[r2SCAN meta-GGA] Fe2CaSi2 (001) [I4/mmm, no. 139], outermost layer Si, subsurface 2 Fe and, on the other side, outermost layer Ca, subsurface Si: average surface formation energy = 1.49 J/m², mean tensile surface stress τ (in-plane average) = 0.6 N/m
[HSE06 hybrid DFT] aluminum(III) oxide [C2/m, no. 12], Sb diffusing interstitially, θ-phase, +5 charge state: migration energy barrier along the [0 1 0] direction = 2.80 eV